| compound | space group | system | method | remark | result | measured |
|---|---|---|---|---|---|---|
| Ru6Al5P(0 0 1) surface | Immm, no. 71 | 6.3 Å slab | DFT-r2SCAN | - | density of states within about 0.2 eV of the Fermi level 0.880 states/eV per atom | - |
| Sc6WSb2 | P31m, no. 157 | - | DFT-HSE06 | - | calculated gap between filled and empty levels 0.000 eV | - |
| Sc4Pd2AgIn | R-3m, no. 166 | - | DFT-r2SCAN | - | density of states within about 0.2 eV of the Fermi level 0.610 states/eV per atom | - |
| URuAl | P-62m, no. 189 | neutral Al antisite on the Ru site (next to 6 Al and 3 U), 27-atom supercell, referenced to the pure elements | DFT-PBEsol | - | formation energy 1.5 eV | - |
| MnP-type NiSi | Pnma | (001) surface, 5.5 Å film | DFT-PBEsol | - | density of states within about 0.2 eV of the Fermi level 0.578 states/eV per atom | - |
| Ta4GaGeC2(11-20) surface | P-6m2, no. 187 | 6.3 Å slab | r2SCAN+SOC | doubtful: it includes the strain energy of another functional's geometry | surface energy 2.5 J/m2 | - |
| TaNiSi | R-3m, no. 166 | Si-site Ge, 1 in every 8 substituted | r2SCAN+SOC | - | substitution energy 0.5 eV | - |
| Ba2SrAg(11-20) surface | R3m, no. 160 | 9.0 Å slab | HISS | - | work function 2.4 eV | - |
| CoNiB2 | Amm2, no. 38 | - | DFT-PBEsol | - | volume 8 Å³/atom | - |
| PdCu5 | Cmmm, no. 65 | Cu-site Cd (site 1 of 3), 1 in every 30 substituted | DFT-HSE06 | - | density of states within about 0.4 eV of the Fermi level 0.223 states/eV per atom | - |
| tricobalt boride(1 0 0) surface | Pnma, no. 62 | 7.6 Å slab | r2SCAN+rVV10 | - | calculated band gap 0.0 eV | bulk Co3B (Pnma): band gap = 0 eV (a metal, no gap) |
| ordered Al0.25In0.5Ga0.25N | I-4, no. 82 | - | r2SCANh | - | calculated band gap 2.0 eV | - |
| CaPdPtGe2 | I-4m2, no. 119 | Pd-site Co, 1 in every 5 substituted | DFT-HSE06 | - | substitution energy 0.6 eV | - |
| InAl4N2P3(11-20) surface | R3m, no. 160 | 5.5 Å slab | SG4 | doubtful: it includes the strain energy of another functional's geometry | surface energy 0.9 J/m2 | - |
| Sc2Pd2Ag(1 0 0) surface | P4/mbm, no. 127 | 7.3 Å slab | HISS | - | calculated band gap 0.0 eV | - |
| MgIn2Se4 | I-42m | (101) surface, 10.3 Å film | DFT-HSE06 | - | ionization potential 6.5 eV | - |